{"compound": "an intermediate of the gas-phase ligand exchange MoCl4 + Al(N(CH3)2)3 → Mo(N(CH3)2)Cl3 + Al(N(CH3)2)2Cl", "system": "triplet, with both the old and the new bonds", "method": "ωB97X-D3(BJ)", "scissile Mo–Cl bond distance [Å]": 2.61, "Mayer bond order for the molybdenum–chlorine bond that undergoes cleavage in the reaction": 0.49, "scissile Al–N bond distance [Å]": 1.89, "Mayer bond order for the aluminum–nitrogen bond that undergoes cleavage in the reaction": 0.65, "d(Mo–N) for the bond formed by the reaction [Å]": 2.20, "Mayer bond order of the Mo–N bond formed in the reaction": 0.55}